{"formula": "ZnHg3Se4", "sg": "Amm2", "xc": "Stillinger-Weber (force field)", "remark": "without LO-TO splitting", "highest phonon wavenumber at q = 0 (without LO–TO splitting) [cm-1]": 299}
{"formula": "GeO2", "sg": "P6_322", "measured": "GeO2 (rutile, P42/mnm): highest zone-centre phonon 870 cm⁻¹ (single crystal, B2g, Raman)", "xc": "GGA-PBEsol", "remark": "without LO-TO splitting", "highest phonon wavenumber at q = 0 (without LO–TO splitting) [cm-1]": 1055}
{"formula": "Sr5Se4Te", "sg": "I4/m", "xc": "PET-OMat-S (machine-learned potential)", "remark": "without LO-TO splitting", "highest phonon wavenumber at q = 0 (without LO–TO splitting) [cm-1]": 159}
{"formula": "La2SrSe2F4", "sg": "I4/mmm", "xc": "SevenNet-0+D3(BJ) (machine-learned potential)", "remark": "without LO-TO splitting", "highest phonon wavenumber at q = 0 (without LO–TO splitting) [cm-1]": 333}
{"formula": "Bi2Ag6SC4O16", "sg": "Fd-3", "xc": "MACE-MPA-0 (machine-learned potential)", "remark": "without LO-TO splitting", "highest phonon wavenumber at q = 0 (without LO–TO splitting) [cm-1]": 1351}
{"formula": "Na3Sr3Sb2Bi", "sg": "P-62m", "xc": "PET-OMat-S (machine-learned potential)", "remark": "without LO-TO splitting", "highest phonon wavenumber at q = 0 (without LO–TO splitting) [cm-1]": 186}
{"formula": "TaPtSi", "sg": "Cmcm", "xc": "PET-OMat-S (machine-learned potential)", "remark": "without LO-TO splitting", "highest phonon wavenumber at q = 0 (without LO–TO splitting) [cm-1]": 396}
{"formula": "C5H5BrClN", "sg": "Pca2_1", "case": "at 0.5 GPa", "xc": "PET-OMat-S+D3(BJ) (machine-learned potential)", "remark": "without LO-TO splitting", "highest phonon wavenumber at q = 0 (without LO–TO splitting) [cm-1]": 3175}